At the r2SCAN level, Mo2TiSiC4 (#156) shows a density of states within about 0.2 eV of the Fermi level of 0.333 states/eV per atom.
At the mBEEF level, CuAu2Hf (#123) (on the lattice of TaAu2Cu) shows a density of states within about 0.2 eV of the Fermi level of 0.506 states/eV per atom.
At the optB88-vdW level, L12 Ni3Mn (#221) (+2% uniaxial strain along [110], other dimensions held) shows a density of states within about 0.2 eV of the Fermi level of 1.074 states/eV per atom, a mean Fermi velocity of 2.479 10⁵ m/s, a spin polarisation near the Fermi level of 1.75 %, a largest spin moment on one atom of 3.220 μB, an energy relative to the unstrained cell of 4.123 meV/atom and a uniaxial stress, positive in tension of 5.730 GPa. In experiments on unstrained Ni3Mn (Pm-3m), the ordered moment is 3.2 μB (for Mn, ordered alloy).
According to r2SCAN, Sc3Zn2Cd (P4/mmm) has a density of states within about 0.2 eV of the Fermi level of 0.803 states/eV per atom, a Drude plasma energy (mean over directions) of 3.927 eV, a Drude plasma energy (in the basal plane) of 3.953 eV, a Drude plasma energy (along c) of 3.873 eV, a resistivity times mean free path, ρλ (mean over directions) of 13.06 10⁻¹⁶ Ω m² and a resistivity times mean free path, ρλ (in the basal plane) of 12.96 10⁻¹⁶ Ω m².
According to optB88-vdW, Ga5IrTi3 (#189) has a density of states within about 0.2 eV of the Fermi level of 0.723 states/eV per atom.
At the LDA level, CuZnTiHf (#99) (on the lattice of HfTiAuCu) shows a density of states within about 0.2 eV of the Fermi level of 0.425 states/eV per atom and a mean Fermi velocity of 4.308 10⁵ m/s.
At the r2SCAN level, Zn2YGe (#123) (+2.4% biaxial strain in the (001) plane, other dimensions held) shows a density of states within about 0.2 eV of the Fermi level of 0.281 states/eV per atom, a mean Fermi velocity of 9.487 10⁵ m/s, an energy relative to the unstrained cell of 13.54 meV/atom and a mean in-plane stress, positive in tension of 4.590 GPa.
At the optB88-vdW level, HfNb2TaN4 (#25) (on the lattice of TaNb2VN4) shows a density of states within about 0.2 eV of the Fermi level of 0.370 states/eV per atom.
According to PBEsol+SOC, Ni7Li (#225) has a density of states within about 0.2 eV of the Fermi level of 1.123 states/eV per atom, a largest spin moment on one atom of 0.553 μB and a largest orbital moment on one atom, in size of 0.043 μB.
At the PBEsol level, Pt3BaP (#99) (on the lattice of SrPt3P) shows a density of states within about 0.2 eV of the Fermi level of 0.575 states/eV per atom, a Drude plasma energy (mean over directions) of 4.194 eV, a Drude plasma energy (in the basal plane) of 3.637 eV, a Drude plasma energy (along c) of 5.129 eV, a resistivity times mean free path, ρλ (mean over directions) of 14.14 10⁻¹⁶ Ω m² and a resistivity times mean free path, ρλ (in the basal plane) of 16.43 10⁻¹⁶ Ω m².
According to vdW-DF-cx, Pd2PtMg (#123) (+1% biaxial strain in the (001) plane) has a density of states within about 0.2 eV of the Fermi level of 0.947 states/eV per atom, a mean Fermi velocity of 3.697 10⁵ m/s, an energy relative to the unstrained cell of 0.657 meV/atom and a mean in-plane stress, positive in tension of 0.972 GPa.
At the HSE06 level, IrLaCa (#107) (on the lattice of CaLaNi) (remark: doubtful) shows a density of states within about 0.2 eV of the Fermi level of 0.575 states/eV per atom and a mean Fermi velocity of 2.207 10⁵ m/s.
At the r2SCAN level, Ti2Zr3Mg (#123) shows a density of states within about 0.2 eV of the Fermi level of 1.006 states/eV per atom, a Drude plasma energy (mean over directions) of 3.605 eV, a Drude plasma energy (in the basal plane) of 3.967 eV, a Drude plasma energy (along c) of 2.740 eV, a resistivity times mean free path, ρλ (mean over directions) of 13.35 10⁻¹⁶ Ω m² and a resistivity times mean free path, ρλ (in the basal plane) of 10.71 10⁻¹⁶ Ω m².
At the PBEsol level, Al2Co3Ge2 (#71) (-1% biaxial strain in the (100) plane) shows a density of states within about 0.2 eV of the Fermi level of 0.487 states/eV per atom, an energy relative to the unstrained cell of 2.451 meV/atom and a mean in-plane stress, positive in tension of -3.018 GPa.
At the SCAN level, BaRhAg2 (R3m) shows a density of states within about 0.2 eV of the Fermi level of 0.428 states/eV per atom and a mean Fermi velocity of 6.262 10⁵ m/s.
At the rev-vdW-DF2 level, Sc2Te3 (#15) (at 6 GPa) shows a density of states within about 0.2 eV of the Fermi level of 0.109 states/eV per atom.
According to r2SCAN+rVV10, PtSrSb (#194) has a density of states within about 0.2 eV of the Fermi level of 0.710 states/eV per atom.
At the HSE06 level, MoWSiGe3 (#8) (+1% uniaxial strain along [100]) shows a density of states within about 0.2 eV of the Fermi level of 0.083 states/eV per atom, an energy relative to the unstrained cell of 1.885 meV/atom and a uniaxial stress, positive in tension of 4.130 GPa.
At the mBEEF level, BiNiHf (#216) (+1.5% biaxial strain in the (110) plane) shows a density of states within about 0.2 eV of the Fermi level of 0.570 states/eV per atom, a mean Fermi velocity of 4.958 10⁵ m/s, an energy relative to the unstrained cell of 4.856 meV/atom and a mean in-plane stress, positive in tension of 2.421 GPa.
At the HSE06 level, Zr2SSe2Te (#156) shows a density of states within about 0.2 eV of the Fermi level of 0.124 states/eV per atom.
At the HSE06 level, Sr2Zn2GeSn (#187) (on the lattice of Ba2Zn2GeSn) (remark: doubtful) shows a density of states within about 0.2 eV of the Fermi level of 0.256 states/eV per atom.
At the HSE06 level, Sc2Te (I4/mmm) shows a density of states within about 0.2 eV of the Fermi level of 0.746 states/eV per atom, a shear modulus (Hill average) of 35.70 GPa, a Young's modulus (Hill average) of 92.77 GPa, an elastic constant C11 of 111.8 GPa, an elastic constant C12 of 68.54 GPa and an elastic constant C13 of 49.30 GPa.
According to r2SCAN+rVV10, CrSeTe (#156) has a density of states within about 0.2 eV of the Fermi level of 0.432 states/eV per atom, a mean Fermi velocity of 5.389 10⁵ m/s, a spin polarisation near the Fermi level of 39.01 % and a largest spin moment on one atom of 2.869 μB.
According to PBEsol, Ga4Cu2Fe (#139) has a density of states within about 0.2 eV of the Fermi level of 0.457 states/eV per atom.
At the r2SCAN level, Mo3ZrC2N2 (#47) shows a density of states within about 0.2 eV of the Fermi level of 0.642 states/eV per atom.
At the SCAN+rVV10 level, Sc2SbP (P63/mmc) shows a density of states within about 0.2 eV of the Fermi level of 0.293 states/eV per atom.
According to LDA, W2AuPd3 (Pmm2) has a density of states within about 0.2 eV of the Fermi level of 0.531 states/eV per atom.
At the WC level, Pt4Mo (#87) (+1% biaxial strain in the (001) plane, other dimensions held) shows a density of states within about 0.2 eV of the Fermi level of 0.951 states/eV per atom.
According to TM, Cu6AuSi (#187) (remark: doubtful) has a density of states within about 0.2 eV of the Fermi level of 0.332 states/eV per atom.
At the LDA level, Hf2CS MAX phase (P63/mmc) shows a density of states within about 0.2 eV of the Fermi level of 0.176 states/eV per atom.
According to optB88-vdW, Zr6PtSi2 (P-62m) has a density of states within about 0.2 eV of the Fermi level of 1.041 states/eV per atom.
At the HISS level, VCdAg2Te4 (#121) (-1.5% uniaxial strain along [001]) (remark: doubtful: it relaxed to a cell whose proportions differ from the given one's by over 8%) shows a density of states within about 0.2 eV of the Fermi level of 0.260 states/eV per atom, a spin polarisation near the Fermi level of 79.42 %, a largest spin moment on one atom of 2.089 μB, an energy relative to the unstrained cell of 0.571 meV/atom and a uniaxial stress, positive in tension of -0.341 GPa.